Computed values

A Re substitutional on Ge in Zr3GeO8 [I-42m] (1/4 substitution) was studied in r²SCAN, where its cell length a equals 5.033 angstrom, its cell parameter along the c axis equals 10.47 angstrom, its mean dopant-site bond length (CN = 4) equals 1.920 angstrom and its ΔV_atom/V_atom equals 0.530 %.
the W4Ta (100) surface [I4/m] (film 14.2 angstroms in thickness) was studied in r²SCAN+SOC (remark: doubtful: it includes the strain energy of another functional's geometry), where its surface energy σ equals 3.9 J/m2.
CoIrHfSc [F-43m] was studied in r²SCAN+SOC, where its density of states N(E) averaged over approximately EF ± 0.2 eV equals 0.310 states/eV per atom, its largest on-site spin moment equals 1.493 Bohr magnetons and its largest orbital moment magnitude on any atom equals 0.045 Bohr magnetons.
Within OFR2, Rh4Ru [R-3m] is found to have a density of states N(E) averaged over approximately EF ± 0.2 eV of 1.194 states/eV per atom.
Within HLE17, Ba2Y2O5 [C2/m] is found to have an electron effective mass of 0.78 mₑ.
NiMnF6 [R-3] was studied in r²SCAN+rVV10, where its net spin moment equals 0.6 μ_B/atom. When it is measured, the saturation moment per atom is 0.569 μB (LiSbF6 type, 4.2 K, magnetization vs 1/H).
Within GGA-PBEsol, a neutral Si-on-Ni antisite in Ni2SrSi2N [I4/mmm] (30 atoms/cell) is found to have a density of states N(E) averaged over approximately EF ± 0.4 eV of 0.340 states/eV per atom.
the Rh2KP2 (100) surface [I4/mmm] (film 7.8 angstroms in thickness) was studied in r²SCAN+D3(BJ)-ATM, where its density of states N(E) averaged over approximately EF ± 0.2 eV equals 0.647 states/eV per atom.